MACE-MPA-0 (machine-learned potential) gives Ba2 O6 Pb1 Sn1 (space group P4/mmm) (remark: without LO-TO splitting) a highest optical phonon frequency at Γ of 608 cm^-1.
DFT-PBE predicts that ordered Mg₀.₅Zn₀.₅O (space group Pmn2₁) ((001) in-plane biaxial strain of +1.6%) (remark: without LO-TO splitting) has a highest optical phonon frequency at Γ of 518 cm^-1.